wz-AlN with a cation-site Y concentration of 8.33%, (0001) film, equibiaxial strain +1%, one SQS realization, cell contents Al₄₄Y₄N₄₈; DFT-r2SCAN (remark: not checked against measurements); longitudinal acoustic velocity along c (open circuit) 9.96 km/s
surface-fluorinated monoclinic ZrO₂(1̄11) (F coverage: 18.0 atoms/nm²), etch step *ZrF5 + *O + HF(g) + H2O(g) → *ZrF5-F + *O-H + H2O(g) (HF splitting its H-F bond over ZrF5 and O, with H2O as the proton's relay), 1.33 nm² supercell; ωB97M-V//r2SCAN+rVV10 (remark: not checked against measurements; a barrierless path may exist; a higher saddle may lie on the way; other bonds change too; the product is barely a minimum; the product isn't quite the equation's; the saddle covers only a later part of the step; the saddle covers only part of the step; the saddle may be that of another motion; the surface is metastable, as it has a lower form); energy barrier of the back reaction from the adsorbed products 0.07 eV
amorphous InGaZnO₄ generated with a cooling rate of 270 K/ps, Zn atom (bonded to 4 O; 3.02 Å from the defect) at interstitial H (charge -1; as a hydroxyl; nearest metals Ga at 2.3 Å, Ga at 2.6 Å, In at 2.9 Å, Ga at 2.9 Å and Zn at 3.0 Å); LAK on r2SCAN geometries (remark: such values missed their lab check; a learned potential made the glass; metals trap two of the electrons, and in HSE06 such forms are almost never as stable as charge +1; includes a lasting rearrangement of the glass); C_Q(⁶⁷Zn) -21.8 MHz
Hf₀.₇₅Zr₀.₂₅O₂ in the polar orthorhombic phase (space group Pca2_1, No. 29) with uncompensated V_O on 4.69% of O sites, no applied stress, one quasirandom Hf₂₄Zr₈O₆₁ supercell, single-domain homogeneous reversal, Pbcm-mediated, O crossing from one side of the cation planes to the other; DFT-r2SCAN (remark: not checked against measurements); barrier height for polarization switching 151.3 meV per formula unit; total energy change on polarization reversal with the dopant configuration frozen 11.6 meV per formula unit; spontaneous polarization Ps (half the switched charge along c) 67.4 μC cm⁻²
aluminum- and silicon-doped Pca2_1 Hf₀.₅Zr₀.₅O₂ with the two dopants on 6.25% and 3.12% of the cation sites respectively and 1.56% of the O sites vacant for charge compensation, mechanically free, single Zr₁₅Hf₁₄Al₂SiO₆₃ SQS, monodomain, long axis as 1, polarization as 3, sign of P taken from the fluorite reference; DFT (LDA) (remark: not checked against measurements); e33 -1.46 C/m2; e31 -1.24 C/m2; e32 -1.60 C/m2; e15 -0.35 C/m2; e24 0.92 C/m2
beta-Si₃N₄, Si_N center, on N bonded to 3 Si at 1.73 Å on average, magnetization 1 μB per cell at charge 0 and 0 μB per cell at charge -1, not the lowest-energy form at charge -1; HISS (remark: one charge is never the lowest (negative U); such values missed their lab check); photoluminescence linewidth at 0 K for recombination of a conduction-band electron with the defect in charge state 0 0.61 eV; PL band width W(0 K) for hole capture by the -1 state 0.60 eV
neutral Li atom interacting with a neutral Ag atom in vacuum, spin treatment: unrestricted, state: lowest found; scalar-relativistic r2SCAN; net number of unpaired spins at a separation of 0.8 Å 0.00; net number of unpaired spins at a separation of 0.9 Å 0.00; net number of unpaired spins at a separation of 1 Å 0.00; net number of unpaired spins at a separation of 1.1 Å 0.00; net number of unpaired spins at a separation of 1.2 Å 0.00; net number of unpaired spins at a separation of 1.3 Å 0.00
gas-phase dissociation SiH3(NsBu2) → SiH2(NsBu2) + H; B2GP-PLYP-D3(BJ)//ωB97X-D3(BJ) (remark: not checked against measurements); bond strength (BDE, 0 K) 3.68 eV